DFT results

rev-vdW-DF2 gives a single Sc_Si defect 0.4 Å beneath the Si-terminated ZrSi2(021) surface (cell axes ordered c < a < b) (remark: this method missed its lab check on pure metals; run without spin, though it may be magnetic) a substitution energy (Sc taken from solid Sc, Si returned to solid Si) of 0.42 eV and a segregation energy (from the like site 5.3 Å deep, negative if this site is favored) of -1.08 eV.